Within GGA-PBEsol, Zr₂NiSi₂ (space group #12) is found to have a DOS within ~0.4 eV of EF of 0.546 states/eV per atom.